Calculated properties

Calculations on a (001)-oriented tetragonal MnCo₄Ga₅ surface in P4/mmm (Ga termination above Co, Ga, Co, Ga, Co, Ga and Co) with r2SCAN yield a vacuum work function of 3.99 eV.